Computed values

crystal, symmetry, system, method, remark, result
TiTaN2, I41/amd, "Zn_Ta center, alloy with an ordered atomic arrangement", optB86b-vdW on r2SCAN geometries, not checked against measurements, solution energy of Zn relative to bulk Zn and bulk Ta 2.30 eV
extra tin atom in H-free silicon oxycarbide glass containing 9% C, -, "charge 0 e, most stable site in each amorphous cell, cell-averaged", r2SCAN+rVV10 on r2SCAN geometries, not checked against measurements; the glass is a bond-switching model, insertion energy relative to bulk Sn 0.97 eV; formation energy with μ_Sn set to the energy of an isolated Sn atom -2.41 eV
HfC, Fm-3m, "Ru on C's site, rich limits set by the pure elements or spontaneous vacancies, ignoring other compounds", PBEsol on r2SCAN geometries, not checked against measurements, heat of solution of bulk ruthenium at the Hf-rich limit 5.73 eV; heat of solution of bulk ruthenium at the C-rich limit 6.95 eV
purple plague, Fm-3m, Rh_Au center, RPBE on r2SCAN geometries, not checked against measurements, solution energy of Rh relative to bulk Rh and bulk Au -1.03 eV
dimolybdenum nitride, I41/amd, Os_N center, optB86b-vdW on r2SCAN geometries, "not checked against measurements; the host's order may not be its lowest; the perfect host can distort, which makes this less sure", E_sol(Os) vs. bulk Os and N2 7.06 eV
zirconium, P63/mmc, Sc_Zr center, RPBE on r2SCAN geometries, not checked against measurements, heat of solution of Sc from bulk scandium -0.13 eV
trimolybdenum silicide, Pm-3n, Cd_i center, RPBE on r2SCAN geometries, not checked against measurements; it pushes an atom of Si off its site, heat of solution of Cd from bulk cadmium 7.88 eV
cobalt disilicide, Fm-3m, "Cr_Si center, element-rich limits at μ_i = μ_i(pure element) or where a vacancy formation energy reaches zero, other compounds neglected", RPBE on r2SCAN geometries, not checked against measurements, heat of solution of bulk chromium at the Co-rich limit -0.01 eV; heat of solution of bulk chromium at the Si-rich limit 0.61 eV
iridium monosilicide, Pnma, Rh_i center, PBEsol on r2SCAN geometries, not checked against measurements; it pushes an atom of Ir off its site, heat of solution of Rh from bulk rhodium 1.80 eV
niobium nitride, P-6m2, Fe_Nb center, RPBE on r2SCAN geometries, not checked against measurements, solution energy of Fe relative to bulk Fe and bulk Nb 2.56 eV
zirconium disilicide, Cmcm, "Ru_Zr center, element-rich limits at μ_i = μ_i(pure element) or where a vacancy formation energy reaches zero, other compounds neglected", RPBE on r2SCAN geometries, not checked against measurements, heat of solution of bulk ruthenium at the Zr-rich limit 2.23 eV; heat of solution of bulk ruthenium at the Si-rich limit 0.57 eV
Mo interstitial in a-Hf2Si2O5N2, -, "charge 0 e, most stable site in each amorphous cell, cell-averaged", r2SCAN+rVV10 on r2SCAN geometries, not checked against measurements; a learned potential made the glass, insertion energy relative to bulk Mo 2.95 eV; formation energy with μ_Mo set to the energy of an isolated Mo atom -3.03 eV